DFT results

Q: What does r²SCAN+rVV10 give for one HF molecule on free-standing graphene with a divacancy (remark: r2SCAN+rVV10 missed its lab check on the few such cases measured; bonds of the sheet break open; one such state, which may not be the lowest)?
A: The energy relative to the free gas (dissociated and chemisorbed) is -1.34 eV.

Q: What does r²SCAN+rVV10 give for one HCl molecule on free-standing monolayer h-BN with a six-atom hole (one ring) whose 6 rim atoms each carry one H (remark: r2SCAN+rVV10 missed its lab check on the few such cases measured)?
A: The energy at the translocation transition state relative to the isolated gas species and membrane is 1.81 eV, the energy of physisorption (negative if energetically favourable) is -0.256 eV and the permeation barrier from the physisorbed state is 2.07 eV.